DFT results

Task: estimate the DFT-HSE06 result for Hf3Zr3CoSb2 (#189).
Answer: N(E) within ~0.2 eV of EF 0.475 states/eV per atom, G_Hill 84.71 GPa, VRH Young's modulus 209.4 GPa, second-order elastic constant C11 239.2 GPa, second-order elastic constant C12 88.09 GPa and second-order elastic constant C13 78.42 GPa

Q: What does DFT-r2SCAN give for NiIrGe2 (#11)?
A: The N(E) within ~0.2 eV of EF is 0.331 states/eV per atom.

Q: What does DFT-HSE06 give for Ti2BiSb3 (#42) (biaxially strained by +1% in the (001) plane)?
A: The N(E) within ~0.2 eV of EF is 0.185 states/eV per atom.

Task: estimate the DFT-r2SCAN result for Pt3Si (C2/m) (-0.75% biaxial strain in the (001) plane).
Answer: N(E) within ~0.2 eV of EF 0.196 states/eV per atom, elastic strain energy 1.389 meV atom⁻¹ and half-trace of the in-plane stress tensor (compression negative) -1.982 GPa

Q: What does DFT-r2SCAN give for CoBiO (#166)?
A: The N(E) within ~0.2 eV of EF is 0.520 states/eV per atom and the maximum atom-resolved spin moment is 2.509 μ_B.

Q: What does DFT-r2SCAN give for CrCo2 (Cm) (at 4 GPa) (remark: doubtful)?
A: The N(E) within ~0.2 eV of EF is 1.010 states/eV per atom, the spin polarization near the Fermi level is -14.20 % and the maximum atom-resolved spin moment is 1.353 μ_B.

Q: What does DFT-HSE06 give for Dy4SnSiS2 (#119)?
A: The N(E) within ~0.2 eV of EF is 0.136 states/eV per atom, the spin polarization near the Fermi level is 14.29 % and the maximum atom-resolved spin moment is 5.018 μ_B.

Q: What does DFT-PBEsol give for Fe2Te3 (#148) (remark: doubtful: the average over energy may be far from the value at the Fermi level itself, and can even change the other way)?
A: The N(E) within ~0.2 eV of EF is 0.914 states/eV per atom.

Q: What does r²SCAN+D4 give for Al5N3P2 (#139) (in the unit cell of Al5N3As2)?
A: The N(E) within ~0.2 eV of EF is 0.223 states/eV per atom.

Task: estimate the r²SCAN-L result for InBiS2 (#12) (at a pressure of 6 GPa).
Answer: N(E) within ~0.2 eV of EF 0.125 states/eV per atom

Task: estimate the optPBE-vdW result for Mg2Y3 (#123) (at a pressure of 6 GPa).
Answer: N(E) within ~0.2 eV of EF 1.182 states/eV per atom

Task: estimate the optB86b-vdW result for A15 Mo3Sn.
Answer: N(E) within ~0.2 eV of EF 0.576 states/eV per atom

Task: estimate the rMS-RPBEl result for PtAuPb2 (P-3m1).
Answer: N(E) within ~0.2 eV of EF 0.431 states/eV per atom and Fermi-surface average of vF 8.695 10⁵ m/s

Task: estimate the DFT-PBEsol result for ordered Ba0.75Sr0.25Mg (#123) (under uniaxial strain of +3% in the [001] direction, other dimensions fixed).
Answer: N(E) within ~0.2 eV of EF 0.866 states/eV per atom and uniaxial stress (+ tensile, − compressive) 0.603 GPa

Task: estimate the r²SCAN+SOC result for HfPd2In (#123) (biaxially strained by +0.8% in the (001) plane).
Answer: N(E) within ~0.2 eV of EF 0.476 states/eV per atom, Fermi-surface average of vF 4.197 10⁵ m/s, elastic strain energy 1.346 meV atom⁻¹ and half-trace of the in-plane stress tensor (compression negative) 1.500 GPa

Q: What does DFT-PBEsol give for CrB-type MoB (uniaxially strained by +1.6% along [010]) (remark: doubtful: the k-mesh, or the interpolation on it, may be too coarse)?
A: The N(E) within ~0.2 eV of EF is 0.471 states/eV per atom and the Fermi-surface average of vF is 5.691 10⁵ m/s.